Calculated properties

crystal & space group & system & method & result \\
\hline
BaCaMg2Zn2 & Amm2 & -1% biaxial strain in the (100) plane & GGA-PBE & distance from Mg to its farthest first-shell neighbor 3.617 Å; (100) out-of-plane strain 0.616 % \\
ordered Mg$_{0.5}$Zn$_{0.5}$O & Pm, monoclinic & (001) biaxial strain, ε = -1.5% & GGA-PBE & distance from Mg to its farthest first-shell neighbor 1.993 Å; (001) out-of-plane strain 1.540 % \\
ordered Mg$_{0.25}$Zn$_{0.75}$O & Cm, monoclinic & under uniaxial strain of -0.5% in the [001] direction & GGA-PBEsol & distance from Mg to its farthest first-shell neighbor 1.976 Å; avg. transverse strain ε$_T$ 0.182 % \\
MgSc$_6$HfO$_{12}$ & C2, monoclinic & (001) biaxial strain, ε = -1% & GGA-PBE & distance from Mg to its farthest first-shell neighbor 2.377 Å; (001) out-of-plane strain 1.384 % \\